Calculations on O on As's site next to a vacancy of Ga in zinc-blende GaAs (F-43m) (charge 0, spin 1, about Cs symmetry, nucleus: As with 4 Ga at 2.45 to 2.49 Å, 6.77 Å from the atom with the most spin, mean of 2 alike) with HSE06 (remark: the isotropic part lacks core polarization; in a test radical the isotropic part was over 25% off the all-electron value) yield an isotropic hyperfine coupling to arsenic-75 of 13.1 MHz and a b(⁷⁵As) (anisotropic hf term, A∥ = a + 2b) of 5.76 MHz. With PBEsol on HSE06 geometries, we obtain for the (As_Si + As_Si) complex in alpha-quartz SiO₂ (#154) (charge +1, spin 1/2, about C1 symmetry, nucleus: As with 4 O at 1.71 to 2.00 Å, part of the defect and with the most spin) (remark: this charge is never the stable one; the isotropic part lacks core polarization; in a test radical the isotropic part was over 25% off the all-electron value) an isotropic hyperfine coupling to arsenic-75 of 4104 MHz and a b(⁷⁵As) (anisotropic hf term, A∥ = a + 2b) of 71.2 MHz.